ZnSc2Se4 (#227) by r2SCAN meta-GGA → Frohlich constant for electrons 0.631, electron polaron stabilization energy 21 meV, electron polaron effective mass 0.26 m₀, hole Fröhlich parameter α_h 0.980, binding energy E_pol of a hole polaron 33 meV, hole polaron effective mass 0.77 m₀
TaSb3O8 (#7) by r2SCAN meta-GGA → Frohlich constant for electrons 2.03, electron polaron stabilization energy 130 meV, electron polaron effective mass 0.88 m₀, average LO phonon energy 63 meV
Na3PS4 (I-43m) by r2SCAN meta-GGA → Frohlich constant for electrons 3.24, electron polaron stabilization energy 82 meV, electron polaron effective mass 1.2 m₀, hole Fröhlich parameter α_h 4.43, binding energy E_pol of a hole polaron 114 meV, hole polaron effective mass 4.0 m₀
Cu2BeGeS4 (#121) by r2SCAN meta-GGA → Frohlich constant for electrons 0.296, electron polaron stabilization energy 15 meV, electron polaron effective mass 0.46 m₀, hole Fröhlich parameter α_h 0.379, binding energy E_pol of a hole polaron 19 meV, hole polaron effective mass 0.74 m₀
BaPd(PO4)2 (#12) by r2SCAN meta-GGA → Frohlich constant for electrons 3.85, electron polaron stabilization energy 188 meV, average LO phonon energy 47 meV
dolomite-type CaSn(BO3)2 by r2SCAN meta-GGA → Frohlich constant for electrons 2.66, electron polaron stabilization energy 181 meV, electron polaron effective mass 1.2 m₀, hole Fröhlich parameter α_h 6.19, average LO phonon energy 66 meV
rock-salt SrSe (#225) by r2SCAN+rVV10 and r2SCAN → Frohlich constant for electrons 1.71, electron polaron stabilization energy 45 meV, electron polaron effective mass 0.56 m₀, hole Fröhlich parameter α_h 2.16, binding energy E_pol of a hole polaron 57 meV, hole polaron effective mass 1.2 m₀
RbBe2P3O10 (#15) by r2SCAN meta-GGA → Frohlich constant for electrons 3.35, electron polaron stabilization energy 183 meV, electron polaron effective mass 1.1 m₀, hole Fröhlich parameter α_h 21.4, average LO phonon energy 52 meV
Ba2HoInSe5 (#36) by r2SCAN+rVV10 and r2SCAN → Frohlich constant for electrons 1.14, electron polaron stabilization energy 25 meV, electron polaron effective mass 0.30 m₀, hole Fröhlich parameter α_h 2.09, binding energy E_pol of a hole polaron 46 meV, hole polaron effective mass 1.3 m₀
Ba(OH)Br·2H2O (#129) by r2SCAN+rVV10 and r2SCAN → Frohlich constant for electrons 3.33, electron polaron stabilization energy 151 meV, electron polaron effective mass 1.5 m₀, average LO phonon energy 44 meV
NaH2PO4·2H2O (#19) by r2SCAN meta-GGA → Frohlich constant for electrons 2.92, electron polaron stabilization energy 224 meV, electron polaron effective mass 0.98 m₀, average LO phonon energy 74 meV
defect chalcopyrite ZnGa2Te4 (I-4) by r2SCAN+rVV10 and r2SCAN → Frohlich constant for electrons 0.341, electron polaron stabilization energy 8.3 meV, electron polaron effective mass 0.37 m₀, hole Fröhlich parameter α_h 0.381, binding energy E_pol of a hole polaron 9.3 meV, hole polaron effective mass 0.43 m₀
scheelite-type RbReO4 by r2SCAN meta-GGA → Frohlich constant for electrons 7.69, hole Fröhlich parameter α_h 13.0, average LO phonon energy 25 meV
MgGaAlO4 (#91) by r2SCAN meta-GGA → Frohlich constant for electrons 1.44, electron polaron stabilization energy 132 meV, electron polaron effective mass 0.46 m₀, average LO phonon energy 90 meV
vacancy-ordered double perovskite Rb2PdCl6 by r2SCAN+rVV10 and r2SCAN → Frohlich constant for electrons 2.48, electron polaron stabilization energy 39 meV, electron polaron effective mass 1.1 m₀, hole Fröhlich parameter α_h 4.31, binding energy E_pol of a hole polaron 69 meV, hole polaron effective mass 5.9 m₀
SrC2O2N2 (#161) by r2SCAN meta-GGA → Frohlich constant for electrons 8.10, hole Fröhlich parameter α_h 11.0, average LO phonon energy 36 meV